Computed values

r²SCAN run on MgZrPd2Al2 [P-3m1] finished: absorption of a small sphere in water (400 to 700 nm) = 18 μm²/μm³, absorption of a small sphere in water (700 to 1350 nm) = 7.9 μm²/μm³